Compound & System & Functional & Remark & CBM depth below vacuum [eV] \\
\hline
Cd$_{2}$PCl & ultrathin sheet & HSE06 & doubtful & 4.16 \\
BiSbSTe$_{2}$ & ultrathin sheet, 2L, θ = 180°, Te atop Te & r²SCAN+rVV10 & doubtful & 5.52 \\